Simulation summary

We ran PET-OMat-S (machine-learned potential) on tetragonal PbZnAg$_{2}$S$_{4}$ (I-4) (-1.5% biaxial strain in the (001) plane, other dimensions held) (remark: without LO-TO splitting) and found that its maximum zone-center phonon frequency (no LO-TO splitting) is 290 cm⁻¹.